DD-PBE0 on HSE06 geometries predicts that Zn on Al's site next to Zn on Al's site in wurtzite AlN in P63mc (charge +1, spin 3/2, about Cs symmetry, nucleus: Al with 4 N at 1.87 to 1.91 Å, 1.91 Å from the atom with the most spin, mean of 2 alike, the lower in isotropic coupling's size of 2 such) (remark: the isotropic part lacks core polarization) has an isotropic hyperfine parameter a for ²⁷Al of -7.56 MHz and an axial part b of the aluminum-27 hyperfine interaction (A∥ = A_iso + 2b) of 0.35 MHz.

ωB97X-D3(BJ) gives the gas-phase protolysis Sn(N(CH3)2)4 + CH3OH → Sn(N(CH3)2)3(CH3O) + HN(CH3)2 a S(TS) − S(separated reactants) at 298 K and 1 bar on the singlet spin surface of -170.9 J/(mol K) and a change in zero-point energy on going from the free reactants to the singlet transition state of -1.3 kJ mol⁻¹.

HISS gives an O vacancy with added 2 H near the interface of amorphous HfO2 on amorphous SiO2 (5.5 Å into the amorphous SiO2 from interface 1) (remark: one site in one model; one charge is only metastable; the passivant doesn't stay bonded at the defect; its depth differs with its charge; the same calculation in HSE06 missed its lab check) a +3/+2 trap level above the valence band edge of amorphous HfO2 of -0.41 eV.

r2SCAN+rVV10 predicts that layered hexagonal (held flat) Al0.75Sc0.25N with As on 2.08% of the anion sites (stress-free, one quasi-random Al36Sc12N47As cell) has a cell volume per cation of 21.65 Å3 and a c/a axial ratio of 1.268.

r2SCAN ΔSCF gives an O atom (bonded to 1 Si at 1.60 Å and 1 Al at 1.72 Å with an angle of 123°; bonded to the added Al; 4.2 Å into the amorphous SiO2 from the electrode's outer plane) at Al on Si's site (3.0 Å into the amorphous SiO2 from the electrode's outer plane) in a stack of amorphous SiO2 between W(110) electrodes with 1.8 more O per nm² (remark: atoms' shifts narrowly missed their lab check; one small model of the interface; the stack has a lower, rebuilt form; includes a wider rearrangement of the stack; the oxide's binding energies are probably too high) an O 1s XPS peak position in binding energy (E_F = 0, calibrated to one measured peak) of 531.33 eV.

HSE gives Se on O's site in α-MoO3 in Pnma (on the 4c site with 1 Mo neighbours at a mean 1.67 Å) (remark: a lower state may be missing; a further charge may be stable) a most positive stable charge of 6 e and a lower limit of the stable charge states of 0.00 e.

r2SCAN on r2SCAN+rVV10 geometries predicts that a C atom (in C6H10; bonded to 2 C, and to Si of the surface) of reacted 3-hexyne (turned into C7H13 (with CH3 from the slab, on Si)) on amorphous SiO2 (OSiMe3: 2.1 nm⁻², OH: 2.1 nm⁻²) (surface coverage 0.69 nm⁻²) (remark: one small patch, and a learned potential made the glass; the surface is metastable, as it has a lower form; other products may be lower) has a ground-state Bader charge of C of -0.64 e, a Bader charge on core-ionised C, counting the hole's positive charge of -1.46 e and an extra electrons in the adsorbate's Bader volumes with the core hole relative to the ground state (overestimate of charge transfer) of 0.39.

r²SCAN predicts that an O atom (bonded to 2 In and 2 Zn at 1.97 to 2.25 Å) in In-Ga-Zn oxide (amorphous, 1:1:4 metal atomic ratio) (melt-quench model no. 6, without defects) (remark: such values missed their lab check; a learned potential made the glass) has a C_Q(¹⁷O) of -2.42 MHz and an electric field gradient asymmetry parameter of 0.86.

HSE gives N_As–V_As in gallium arsenide (GaAs) (total spin moment of 0 μB in the +3 charge state and 1 μB in the +2 charge state) (remark: one charge is never the lowest (negative U); such barriers missed their lab check, and real ones can be far lower) a classical barrier for hole capture at charge state +2 (configuration-coordinate diagram) of 0.02 eV and a Marcus barrier height for hole trapping at the defect with charge +2 of 0.01 eV.

r²SCAN predicts that a vacancy of O next to interstitial H in monoclinic HfO2 in P21/c (on the O site with 3 Hf neighbours at a mean 2.08 Å, net spin 0 μB at charge +3 and 1 μB at charge +2) (remark: one charge is never the lowest (negative U); the pair isn't bound at some charges; such values missed their lab check) has a relaxation energy in charge state +3, from the equilibrium geometry of charge state +2 of 1.20 eV, a Huang–Rhys factor in charge state +3, starting from the geometry of charge state +2 of 41, an effective phonon energy ħΩ in charge state +3, along the +3/+2 configuration coordinate of 24 meV, a relaxation energy in charge state +2, from the equilibrium geometry of charge state +3 of 1.18 eV, a Huang–Rhys factor in charge state +2, starting from the geometry of charge state +3 of 40 and an effective phonon energy ħΩ in charge state +2, along the +3/+2 configuration coordinate of 25 meV.

r²SCAN gives wurtzite-type ZnO with sodium substituted on 4.17% and boron on 4.17% of the cation sites (0 GPa, one Zn44Na2B2O48 quasirandom supercell, lowest of the unconstrained ferroelectric switching paths found, 48 formula units) (remark: not checked against measurements) a ferroelectric switching barrier of 52.3 meV per formula unit.

G0W0@ωB97X-D3(BJ)//ωB97X-D3(BJ) gives gaseous Ru(allyl)I(CO) (name: (allyl)(carbonyl)iodoruthenium) (remark: not checked against measurements) a binding energy of the occupied level numbered 1 from the HOMO, degenerate sets counted once of 8.5 eV, a binding energy of the occupied level numbered 2 from the HOMO, degenerate sets counted once of 8.6 eV, a binding energy of the occupied level numbered 3 from the HOMO, degenerate sets counted once of 9.0 eV, a binding energy of the occupied level numbered 4 from the HOMO, degenerate sets counted once of 9.6 eV, a binding energy of the occupied level numbered 5 from the HOMO, degenerate sets counted once of 10.2 eV and a binding energy of the occupied level numbered 6 from the HOMO, degenerate sets counted once of 10.7 eV.